Calculated properties

## tetragonal lithium beryllium zinc antimonide Li2BeZnSb2 in P-4m2, No. 115
r2SCAN+rVV10 results
density: 4.98 g/cm³
formation energy with respect to competing phases: 9 meV atom⁻¹
E_coh per atom: 2.78 eV/atom

## Ti2SnO5 in P21/c
r²SCAN results
density: 4.74 g/cm³
E_coh per atom: 6.18 eV/atom

## trigonal BaMoO4 (barium molybdate) in P3, No. 143
r²SCAN results
density: 3.89 g/cm³
E_coh per atom: 5.82 eV/atom
experiment: BaMoO4 (scheelite, I41/a): density = 4.975 g/cm³

## cubic V7Pt intermetallic in Im-3m, No. 229
r²SCAN results
density: 8.59 g/cm³
E_coh per atom: 5.04 eV/atom
D(E_F): 0.78 per eV per atom

## cubic scandium nickel boride ScNi3B in Pm-3m, No. 221
r²SCAN results
density: 6.59 g/cm³
formation energy with respect to competing phases: 114 meV atom⁻¹
E_coh per atom: 5.24 eV/atom
D(E_F): 0.73 per eV per atom

## hexagonal As4ClCsO6 in P6/mmm, No. 191
r2SCAN+rVV10 results
density: 4.16 g/cm³
formation energy with respect to competing phases: -21 meV atom⁻¹
E_coh per atom: 4.11 eV/atom

## monoclinic Ge2Na4S6Sn in C2, No. 5
r²SCAN results
density: 3.10 g/cm³
formation energy with respect to competing phases: 6 meV atom⁻¹
E_coh per atom: 3.49 eV/atom
experiment: Ge2Na4S6Sn (monoclinic): density = 3.054 g/cm³ (calculated from X-ray cell)

## monoclinic Tm2Cd4Zn3 intermetallic in C2/m, No. 12
r²SCAN results
density: 9.22 g/cm³
D(E_F): 0.28 per eV per atom

## orthorhombic Mo2S2Se4W in Amm2, No. 38
r²SCAN results
density: 6.02 g/cm³
formation energy with respect to competing phases: 19 meV atom⁻¹
E_coh per atom: 4.70 eV/atom

## orthorhombic manganese ruthenium arsenide MnRuAs in Pnma, No. 62
r²SCAN results
density: 8.52 g/cm³
formation energy with respect to competing phases: 23 meV atom⁻¹
E_coh per atom: 4.50 eV/atom
D(E_F): 0.12 per eV per atom

## orthorhombic BrCaS2Sb in Pnma, No. 62
r2SCAN+rVV10 results
density: 4.03 g/cm³
formation energy with respect to competing phases: 21 meV atom⁻¹
E_coh per atom: 3.85 eV/atom

## NaMgSb in P4/nmm
r²SCAN results
density: 3.43 g/cm³
formation energy with respect to competing phases: -119 meV atom⁻¹
E_coh per atom: 2.44 eV/atom

## Pb2MgUO6 in R3
r²SCAN results
density: 9.05 g/cm³
formation energy with respect to competing phases: 41 meV atom⁻¹
E_coh per atom: 5.40 eV/atom

## LaAlGe in I41md
r2SCAN+rVV10 results
density: 5.66 g/cm³
formation energy with respect to competing phases: -81 meV atom⁻¹
E_coh per atom: 4.83 eV/atom
D(E_F): 0.11 per eV per atom

## monoclinic Ca(IO3)2 (calcium iodate) in P2_1, No. 4
r²SCAN results
density: 4.28 g/cm³
E_coh per atom: 3.51 eV/atom
experiment: Ca(IO3)2 (lautarite, P21/c): density = 4.519 g/cm³

## β-sodium aluminate
r²SCAN results
density: 2.77 g/cm³
formation energy with respect to competing phases: -107 meV atom⁻¹
E_coh per atom: 5.40 eV/atom
experiment: density = 2.693 g/cm³ (β)